DFT results

InGaP2(100) [zincblende (110)] grown on LaCuO2(01-12), coincidence cell 2 by r2SCAN+rVV10 with HSE06 band edges => valence band lineup (InGaP2 measured from LaCuO2) 0.920 eV, conduction band lineup (InGaP2 measured from LaCuO2) -1.12 eV
P312 SrGeTeO6(0001) on P63/mmc WSe2(0001) by r2SCAN+rVV10 with HSE06 band edges => valence band lineup (SrGeTeO6 measured from WSe2) -0.162 eV, conduction band lineup (SrGeTeO6 measured from WSe2) 3.67 eV